Computed values

Q: What does DFT (PBEsol) give for L12 TaRh3 (Pm-3m)?
A: The electronic density of states near the Fermi level (within about 0.4 eV) is 0.598 states/eV per atom.